Simulation summary

crystal; symmetry; system; functional; remark; result
Co4FeNi4; I4/mmm, No. 139; (301) facet; PET-MAD, on structures that it relaxed and DFT didn't; on (301), C next to Co, Fe and Ni, O to Co and Fe; "dissociation barrier of adsorbed CO (MLIP, on MLIP-relaxed structures) 2.05 eV; CO dissociation TS energy from a machine-learning potential on structures it optimized -0.34 eV"
Tm2Mo2C3; C2/m; (31-1) surface; PET-MAD, on structures that it relaxed and DFT didn't; on (31−1), C next to C, Mo and Tm, O to Mo and Tm; "dissociation barrier of adsorbed CO (MLIP, on MLIP-relaxed structures) 0.89 eV; CO dissociation TS energy from a machine-learning potential on structures it optimized -1.69 eV; E_ads(dissociated CO, adjacent fragments, MLIP//MLIP) -2.83 eV"
C4Ta2Ti3; C2/m, No. 12; (31-2) facet; PET-MAD, on structures that it relaxed and DFT didn't; on (31−2), next to Ta and Ti; "dissociation barrier of adsorbed CO (MLIP, on MLIP-relaxed structures) 0.98 eV; CO dissociation TS energy from a machine-learning potential on structures it optimized -2.03 eV; E_ads(dissociated CO, adjacent fragments, MLIP//MLIP) -2.04 eV"
Al2Ru; I4/mmm, No. 139; (001) facet; PET-MAD, on structures that it relaxed and DFT didn't; on (001), C next to Al and Ru, O to Al; "dissociation barrier of adsorbed CO (MLIP, on MLIP-relaxed structures) 0.70 eV; E_ads(dissociated CO, adjacent fragments, MLIP//MLIP) -1.36 eV"